Simulation summary

[DFT (r2SCAN)] monoclinic Al2GaIn3N6 (space group Cm, #8) (remark: doubtful: it includes the strain energy of another functional's geometry): ΔH_f = -0.63 eV atom⁻¹